1. 3C-SiC in F-43m, vanadium (V, which isn't a vacancy) on Si's site: DD-RSH-CAM nearest-neighbour distance d_NN of V (neighbour: C), charge +1 1.90 angstrom, Δr(V) from the lattice site, q = +1 0.00 angstrom, nearest-neighbour distance d_NN of V (neighbour: C), charge 0 1.96 angstrom, Δr(V) from the lattice site, q = 0 0.00 angstrom, nearest-neighbour distance d_NN of V (neighbour: C), charge -1 2.02 angstrom, Δr(V) from the lattice site, q = -1 0.00 angstrom